Compound	Symmetry	System	Functional	Remark	Result
cubic Ba2ZrTiO6	Fm-3m, #225	+3% biaxial strain in the (001) plane	DFT-PBEsol	-	energy relative to the unstrained cell 24.90 meV/atom; mean in-plane stress, positive in tension 9.222 GPa
orthorhombic ordered Hf0.75Zr0.25N	Cmmm, #65	+1.5% uniaxial strain along [001], other dimensions held	PET-OMat-S (machine-learned potential)	-	energy relative to the unstrained cell 3.361 meV/atom; uniaxial stress, positive in tension 5.985 GPa
rhombohedral ordered Sc0.8In0.2N	R-3m, #166	+1.6% biaxial strain in the (0001) plane, other dimensions held	SevenNet-0 (machine-learned potential)	-	energy relative to the unstrained cell 8.083 meV/atom; mean in-plane stress, positive in tension 6.809 GPa
Au2CuSn3	P-3m1	-0.75% uniaxial strain along [0001]	PET-OMat-S (machine-learned potential)	-	energy relative to the unstrained cell 0.403 meV/atom; uniaxial stress, positive in tension -0.746 GPa
VMoO5	-	2D form, -1% uniaxial strain in its plane, at right angles to a shortest lattice vector	DFT (r2SCAN)	-	energy relative to the unstrained cell -4.003 meV/atom; uniaxial stress, positive in tension -0.298 N/m
half-Heusler ZrCoBi	-	-1.5% uniaxial strain along [001]	DFT-PBEsol	-	energy relative to the unstrained cell 3.282 meV/atom; uniaxial stress, positive in tension -3.654 GPa
CsScMo2O8	P-3m1	+1% uniaxial strain along [1-100]	DFT-PBE	-	energy relative to the unstrained cell 0.383 meV/atom; uniaxial stress, positive in tension 0.615 GPa
monoclinic ordered SnS1.5Se0.5	Cm, #8	+1.5% biaxial strain in the (100) plane	MACE-MPA-0+D3(BJ) (machine-learned potential)	-	energy relative to the unstrained cell 5.042 meV/atom; mean in-plane stress, positive in tension 2.256 GPa
monoclinic ZrO2	P21/c	-1.5% biaxial strain in the (010) plane, other dimensions held	DFT-PBE	-	energy relative to the unstrained cell 6.802 meV/atom; mean in-plane stress, positive in tension -5.472 GPa
orthorhombic Ta2VC3	Immm, #71	-0.75% biaxial strain in the (100) plane	PET-OMat-S (machine-learned potential)	-	energy relative to the unstrained cell 2.211 meV/atom; mean in-plane stress, positive in tension -4.540 GPa
monoclinic ScInAl4N6	Cm, #8	-1.5% biaxial strain in the (001) plane	DFT-PBE	-	energy relative to the unstrained cell 6.206 meV/atom; mean in-plane stress, positive in tension -5.543 GPa
orthorhombic TiOHCl	Pmm2, #25	+1.6% biaxial strain in the (001) plane	DFT (r2SCAN)	doubtful	energy relative to the unstrained cell 2.785 meV/atom; mean in-plane stress, positive in tension 2.393 GPa
Ba2SrTi3O9	Amm2	-1.6% biaxial strain in the (001) plane	DFT-PBEsol	-	energy relative to the unstrained cell 7.862 meV/atom; mean in-plane stress, positive in tension -6.231 GPa
MnCoSb4	P2/m	-2% uniaxial strain along [100]	MACE-MPA-0 (machine-learned potential)	-	energy relative to the unstrained cell 1.613 meV/atom; uniaxial stress, positive in tension -1.105 GPa
GeBi2Te4	-	sheet, +1.6% uniaxial strain in its plane, at right angles to a shortest lattice vector, other dimensions held	DFT-PBE	-	energy relative to the unstrained cell 1.310 meV/atom; uniaxial stress, positive in tension 1.260 N/m; hole mass (harmonic mean over directions) 0.656 m_e
ordered PbS0.5Se0.5	-	2D form, +1% biaxial strain in its plane	revPBE	-	energy relative to the unstrained cell 1.856 meV/atom; mean in-plane stress, positive in tension 0.625 N/m